First-principles data

r²SCAN+rVV10 predicts that K3 O10 Sc3 Zr2 (space group Cm) has an average volume per atom of 15.4 Å3/atom.

r²SCAN gives Au1 Hg6 Tb1 (space group Fm-3m) an average volume per atom of 23.6 Å3/atom.

r²SCAN+rVV10 predicts that Ac1 K1 O6 Ti2 (space group R3m) has an E_f of -3.40 eV atom⁻¹.

r²SCANh gives B1 O3 Tl1 (space group R-3c) a calculated minimum direct energy gap of 2.68 eV, a calculated band-gap energy (incl. SOC) of 2.09 eV, a ρ of 7.68 g/cm3 and an energy above the lowest-energy combination of other phases of -39 meV per atom.

r²SCAN gives Cs3Fe4(PO4)4 (space group P1) an E_f of -2.15 eV atom⁻¹.

r²SCAN gives C1 In1 Lu3 (space group Pm-3m) a net magnetization of 0.00 Bohr magnetons per atom.

r²SCAN+U predicts that Cs2 Fe1 O5 P1 (space group Cc) has a largest atomic magnetic moment of 3.69 Bohr magnetons, a saturation magnetisation μ_0M_s of 0.00 T and an energy change from FM to the most stable non-FM ordering of -192.4 meV per magnetic atom.

r²SCAN predicts that LuAu2Al (space group Fm-3m) has an average volume per atom of 18.7 Å3/atom.

r²SCAN+U gives PmNiO3 (space group Imma) (remark: 4f moments left out) a net magnetization of 0.20 Bohr magnetons per atom.

r²SCAN predicts that Cs1 F12 Na3 Th2 (space group P-1) has a ρ of 5.01 g/cm3, an energy above the lowest-energy combination of other phases of 22 meV per atom and an atomisation energy per atom of 5.29 eV atom⁻¹.

r²SCAN gives Au2 Ga1 Sc1 Si1 (space group I4mm) a calculated band gap of 0.00 eV.

r²SCAN+rVV10 predicts that SrMn2Bi2 (space group I4/mmm) has a largest atomic magnetic moment of 4.22 Bohr magnetons, a saturation magnetisation μ_0M_s of 0.00 T and an energy change from FM to the most stable non-FM ordering of -259 meV per magnetic atom.